Computed values

bare Pt(111) versus amorphous SiO2 with 4.1 OH per nm², initial uptake of MoOCl4 with no inhibitor, precursor at 10 Pa by transition-state theory on rev-vdW-DF2//r²SCAN+rVV10 (no better than guessing on published processes) (remark: this method missed its lab check on sticking probabilities; first steps on ideal surfaces, not a film's selectivity; one patch of a glass that a learned potential made; the limits are for a further step that takes 1 s or no time; the slab has a lower form; this approach missed its lab check on selectivity; uptake on Pt(111) may be too high) => lower bound on the orders of magnitude by which uptake is faster on Pt(111) than on SiO2 at 400 °C 0.7, lower bound on the orders of magnitude by which uptake is faster on Pt(111) than on SiO2 at 550 °C -1.6, upper limit of log10(R_Pt(111)/R_SiO2) for uptake at 400 °C 2.9, upper limit of log10(R_Pt(111)/R_SiO2) for uptake at 550 °C 3.2